Crystal	Space group	Case	Theory	Defect formation energy [eV]
hexagonal Ti6PtTe2	P-62m	neutral vacancy on the Te sublattice, pure-element reservoirs, 27-atom supercell	PET-MAD-S 1.6 (machine-learned potential)	3.76
triclinic Cu2ZrSTe2	P-1	neutral vacancy on the Te sublattice (4-fold site), pure-element reservoirs, 24-atom supercell	MACE-MPA-0 (machine-learned potential)	2.37